Calculated properties

When the (100) surface of Al3 Cu1 La1 (I4mm) (thickness t = 8.6 Å) is calculated with r2SCAN meta-GGA (remark: doubtful: it includes the strain energy of another functional's geometry), the surface energy is 1.37 J/m².
When Ag (Fm-3m) is measured, the mean surface energy is 1.1 J/m². When the (0001) surface of 4H-Ag (P6_3/mmc) (thickness t = 16.9 Å) is calculated with PET-OMat-S (machine-learned potential), the surface energy is 0.70 J/m².
We ran r2SCAN meta-GGA on the (001) surface of rock-salt YSe (Fm-3m) (thickness t = 14.2 Å) (remark: doubtful: it includes the strain energy of another functional's geometry) and found that its surface energy is 0.42 J/m².
We ran SevenNet-l3i5 (machine-learned potential) on the (010) surface of Cu2 In1 La1 O4 (C2/m) (thickness t = 3.6 Å) and found that its surface energy is 0.53 J/m².
We ran BLYP on the (100) surface of RuB2 (Pmmn) (8.6 Å film) (remark: doubtful: it includes the strain energy of another functional's geometry) and found that its surface energy is 1.88 J/m².
We ran PBE+D3 on the (11-20) surface of Al1 As1 Ga2 P2 (P3m1) (thickness t = 7.8 Å) (remark: doubtful: it includes the strain energy of another functional's geometry) and found that its surface energy is 0.93 J/m².
When the (0001) surface of D019 Ni3Sn (thickness t = 6.4 Å) is calculated with SevenNet-l3i5 (machine-learned potential), the surface energy is 1.29 J/m².
We ran PBE+D3(BJ) on the (11-20) surface of Al3 As1 P2 (P3m1) (thickness t = 3.9 Å) (remark: doubtful: it includes the strain energy of another functional's geometry) and found that its surface energy is 0.91 J/m².
When the (110) surface of zinc-blende AlN (thickness t = 4.6 Å) is calculated with r2SCAN+rVV10 (remark: doubtful: it includes the strain energy of another functional's geometry), the surface energy is 2.82 J/m².
When the (100) surface of Ge2 Nb1 Si2 Ti1 (C2) (thickness t = 4.3 Å) is calculated with SevenNet-0 (machine-learned potential), the surface energy is 1.10 J/m².
We ran DFT (PBE) on the (010) surface of La1 O3 Y1 (C2/m) (thickness t = 3.8 Å) (remark: doubtful: it includes the strain energy of another functional's geometry) and found that its surface energy is 0.88 J/m².
When the (010) surface of Nb1 O5 V1 (Cm) (thickness t = 3.7 Å) is calculated with PET-OMat-S+D3(BJ) (machine-learned potential), the surface energy is 0.64 J/m².
When the (11-20) surface of Ge1 Mg1 N2 (R-3m) (thickness t = 7.4 Å) is calculated with DFT (PBEsol), the surface energy is 2.29 J/m².
When the (100) surface of Li3Mo2AlO6 (C2/m) (13.5 Å film) is calculated with PET-OMat-S (machine-learned potential), the surface energy is 1.41 J/m².
When the (11-20) surface of WC-type TaN (thickness t = 8.8 Å) is calculated with DFT (PBE) (remark: doubtful: it includes the strain energy of another functional's geometry), the surface energy is 3.29 J/m².
When the (11-20) surface of InGaAsBi (R3m) (8.8 Å film) is calculated with DFT (PBEsol), the surface energy is 0.44 J/m².